Simulation summary

With r2SCAN+rVV10, we obtain for MeSH adsorbed on Si(111), with one H on each top Si atom (0.87 intact molecules per nm²) a net Bader charge on the adsorbate of 0.00 e and a vacuum level shift on adsorption of 0.01 eV.
With rev-vdW-DF2, we obtain for (CH3)3CNH2 on C2H5/Ru(0001) at a precoverage of 4.9 C2H5/nm² (surface cell area 1.02 nm²) (remark: the layer rearranges into a higher form than its reference, and a lower one may exist; the layer has a lower arrangement that the search missed; the search may have missed a lower arrangement of the layer) a net Bader charge on the adsorbate of 0.09 e, a work function change on adsorption of -0.33 eV and a highest harmonic wavenumber of the adsorbate of 3389 cm-1.
Calculations on SiH2Cl adsorbed on Si-terminated IrSi(011) (axes b < a < c) precovered with 4.4 PF3 per nm² (surface cell area 1.57 nm²) with rev-vdW-DF2 yield a net Bader charge on the adsorbate of 0.31 e, a work function change on adsorption of -0.07 eV and a highest harmonic wavenumber of the adsorbate of 2233 cm-1.
Calculations on SiH3SiH2* on F-precovered Rh(111), 9.9 F nm⁻² (surface cell area 1.01 nm²) with rev-vdW-DF2 yield a net Bader charge on the adsorbate of 1.11 e, a work function change on adsorption of -1.27 eV and a highest harmonic wavenumber of the adsorbate of 2224 cm-1.
Calculations on hydrogen adatom on N(CH3)2-precovered molybdenum (321) (3.6 × 10¹⁴ N(CH3)2 per cm²) (surface cell area 1.11 nm²) with rev-vdW-DF2 yield a net Bader charge on the adsorbate of -0.44 e, a work function change on adsorption of 0.06 eV and a highest harmonic wavenumber of the adsorbate of 1348 cm-1.
Calculations on adsorbed CHC(C)CHO on Ir(100) with rev-vdW-DF2 yield a net Bader charge on the adsorbate of -0.53 e, a work function change on adsorption (one adsorbate per 1.19 nm²) of 0.13 eV and a highest harmonic wavenumber of the adsorbate of 3048 cm-1.
With rev-vdW-DF2, we obtain for SiHI2 adsorbed on Si-terminated NbSi2(10-12) precovered with 5.2 I per nm² (1.53 nm² cell) (remark: the surface itself rearranges) a net Bader charge on the adsorbate of -0.17 e, a work function change on adsorption of 0.16 eV and a highest harmonic wavenumber of the adsorbate of 2139 cm-1.
With rev-vdW-DF2, we obtain for Al(N(CH3)2) adsorbed on Al/Rh-terminated RhAl(110) precovered with 11.9 Al per nm² (surface cell area 1.01 nm²) a net Bader charge on the adsorbate of -0.26 e, a work function change on adsorption of -0.82 eV and a highest harmonic wavenumber of the adsorbate of 2991 cm-1.
Calculations on atomic H adsorbed on Al-terminated D023-ZrAl3(110) with rev-vdW-DF2 yield a net Bader charge on the adsorbate of -0.83 e, a work function change on adsorption (one adsorbate per 1.47 nm²) of -0.01 eV and a highest harmonic wavenumber of the adsorbate of 1036 cm-1.
With rev-vdW-DF2, we obtain for CH2CHCC adsorbed on Al/Ru-terminated RuAl(110) a net Bader charge on the adsorbate of -1.33 e, a work function change on adsorption (one adsorbate per 1.01 nm²) of -0.25 eV and a highest harmonic wavenumber of the adsorbate of 3054 cm-1.
With rev-vdW-DF2, we obtain for the HI adsorbate on a tetragonal MoSi2(112) slab with Si termination and a pre-existing I adlayer of 5.6 atoms nm⁻² (surface cell area 1.24 nm²) (remark: the surface itself rearranges; the search may have missed a lower arrangement of the layer) a net Bader charge on the adsorbate of -0.02 e, a work function change on adsorption of 0.12 eV and a highest harmonic wavenumber of the adsorbate of 2086 cm-1.
With r2SCAN+rVV10, we obtain for AlEt3 adsorbed on fluorinated β-Ga2O3(010), with 2.9 terminal F and 8.7 bridging F per nm² (coverage 0.73 per nm², intact) (remark: partly dissociated, with a bond stretched by over 18%; the surface is metastable, as it has a lower form; at best metastable, as a reacted form is lower in r2SCAN+rVV10; a bond of the surface opens) a net Bader charge on the adsorbate of 0.55 e and a vacuum level shift on adsorption of -1.06 eV.
Calculations on O3 on 4H-SiC(000-1) terminated by one H atom per surface C atom (1.02 intact molecules per nm²) with r2SCAN+rVV10 (remark: the gap nearly closes, so it's sensitive to the cell and method) yield a net Bader charge on the adsorbate of -0.39 e, a vacuum level shift on adsorption of 1.33 eV and a magnitude of the adsorbate's Hirshfeld spin moment of 0.39 μB.
Calculations on Ti(OiPr)4 adsorbed on a free monolayer of WS2 (0.72 intact molecules per nm²) with r2SCAN+rVV10 yield a net Bader charge on the adsorbate of 0.00 e and a vacuum level shift on adsorption of -0.79 eV.
With rev-vdW-DF2, we obtain for Ni(iPr-dad)2 adsorbed on Al/Ni-terminated NiAl(110) precovered with 8.5 H per nm² (1.64 nm² cell, iPr-dad: 1,4-diisopropyl-1,4-diazabutadiene) a net Bader charge on the adsorbate of 0.05 e, a work function change on adsorption of -0.70 eV and a highest harmonic wavenumber of the adsorbate of 3077 cm-1.
With rev-vdW-DF2, we obtain for Hf(NH2)Br2 on Hf/N-terminated HfN(100) a net Bader charge on the adsorbate of -0.54 e, a work function change on adsorption (one adsorbate per 1.03 nm²) of 0.48 eV and a highest harmonic wavenumber of the adsorbate of 3411 cm-1.
Calculations on SiMe4 adsorbed on fluorinated anatase TiO2(101), with 5.2 terminal F and 5.2 bridging F per nm² (coverage 0.86 per nm², intact) with r2SCAN+rVV10 yield a net Bader charge on the adsorbate of 0.04 e and a vacuum level shift on adsorption of -0.08 eV.
Calculations on Si3H8 adsorbed on Si-terminated NiSi2(111) precovered with 5.2 CH2CHCH2 per nm² (1.15 nm² cell) with rev-vdW-DF2 (remark: the surface itself rearranges; the layer has a lower arrangement that the search missed; the search may have missed a lower arrangement of the layer) yield a net Bader charge on the adsorbate of 0.01 e, a work function change on adsorption of 0.03 eV and a highest harmonic wavenumber of the adsorbate of 2160 cm-1.
Calculations on SiMe2(NMe2)2 adsorbed on bare InP(110) (0.68 intact molecules per nm²) with r2SCAN+rVV10 yield a net Bader charge on the adsorbate of 0.06 e and a vacuum level shift on adsorption of -0.88 eV.
With r2SCAN+rVV10, we obtain for ZnEt2 adsorbed on GaN(10-10), with one NH2 on each top Ga and one H on each top N (1.01 intact molecules per nm²) a net Bader charge on the adsorbate of -0.14 e and a vacuum level shift on adsorption of 1.07 eV.
Calculations on SiH2I2 adsorption on Si0.5Ge0.5(100), each dimer OH-terminated at Si and H-terminated at Ge, in an alternating (zigzag) arrangement along the row (0.82 intact molecules per nm²) with r2SCAN+rVV10 (remark: one random arrangement of the alloy; at best metastable, as a reacted form is lower in r2SCAN+rVV10) yield a net Bader charge on the adsorbate of 0.03 e and a vacuum level shift on adsorption of 0.09 eV.
With rev-vdW-DF2, we obtain for SiH3SiH2SiH2 adsorbed on Ni-terminated δ-Ni2Si(100) (axes b < a < c) precovered with 2.9 CH2CHCH2 per nm² (1.05 nm² cell) (remark: the layer rearranges into a higher form than its reference, and a lower one may exist; an adsorbate has partly split) a net Bader charge on the adsorbate of 0.14 e, a work function change on adsorption of 0.06 eV and a highest harmonic wavenumber of the adsorbate of 2135 cm-1.
Calculations on WF6/GaAs(100)-(2×2), As dimers with one H apiece (0.78 intact molecules per nm²) with r2SCAN+rVV10 yield a net Bader charge on the adsorbate of -0.48 e and a vacuum level shift on adsorption of 0.79 eV.
Calculations on cyclo[CH2CH2CH2CH2CH] adsorbed on the mixed Si/Ti termination of C54-TiSi2(131), axes labelled a < b < c with rev-vdW-DF2 yield a net Bader charge on the adsorbate of -0.66 e, a work function change on adsorption (one adsorbate per 1.11 nm²) of -0.66 eV and a highest harmonic wavenumber of the adsorbate of 2991 cm-1.